First-principles data

r2SCAN meta-GGA predicts that CaPd5Si3 (space group Pnma) has a states at the Fermi level of 0.36 per eV per atom.
r2SCAN meta-GGA predicts that Sc2AuAlC (space group P4/mmm) has a states at the Fermi level of 0.53 per eV per atom.
r2SCAN meta-GGA gives Mn2Co4Ga2C (space group I4/mmm) a states at the Fermi level of 0.20 per eV per atom.
r2SCAN meta-GGA predicts that LaRh2Al9 (space group I41/amd) has a states at the Fermi level of 0.38 per eV per atom.
r2SCAN meta-GGA predicts that Y2ZnGa (space group Fm-3m) has a states at the Fermi level of 0.61 per eV per atom.
r2SCAN meta-GGA gives FeCoB (space group Pnma) a states at the Fermi level of 0.42 per eV per atom.
r2SCAN meta-GGA predicts that BaRu2P2 (space group I4/mmm) has a states at the Fermi level of 0.32 per eV per atom.
r2SCAN meta-GGA predicts that Fr2Tl3Sb (space group C2/c) has a states at the Fermi level of 0.36 per eV per atom.
r²SCAN+U predicts that La7AgMn8O24 (space group Pm-3m) has a states at the Fermi level of 0.078 per eV per atom.
r2SCAN meta-GGA gives Ca3Pd2Cu7 (space group R-3m) a states at the Fermi level of 0.42 per eV per atom.
r²SCAN+rVV10 gives Rb3Ce2ZrS6 (space group C2/m) a states at the Fermi level of 0.28 per eV per atom.
r2SCAN meta-GGA gives Au14GeSb (space group Amm2) a states at the Fermi level of 0.25 per eV per atom.